Hf1 O5 W1 [Pm]
functional: r2SCAN
harmonic average of the effective mass of holes over crystal directions: 2.197 m_0

Hf1 Zr3(0001) slab [P6$_{3}$/mmc], thickness t = 10.2 Å
functional: PW91
vacuum work function: 4.29 eV

Cd1 Mg1 O4 Zn2(010) slab [Cm], thickness t = 6.6 Å
functional: PBE+D3(BJ)
ionization energy: 5.77 eV

Pb1 Zn1 [P4/mmm]
functional: PBE
remark: doubtful: the k-mesh, or the interpolation on it, may be too coarse
mean atomic volume: 24.5 Å3/atom

orthorhombic MgGeN$_{2}$(010) slab, thickness t = 13.2 Å
functional: PBEsol
ionization energy: 5.54 eV

SrFe2O3 [Cmmm], (100) surface, 7.7 Å film
functional: revPBE
remark: doubtful: it includes the strain energy of another functional's geometry
specific surface energy: 0.53 J/m^2

PtNi3 [C2/m]
functional: SevenNet-0 (machine-learned potential)
mean atomic volume: 12.1 Å3/atom

ZrSn2S6 [C2/m]
functional: r2SCAN+D3(BJ)
calculated VBM–CBM gap: 0.97 eV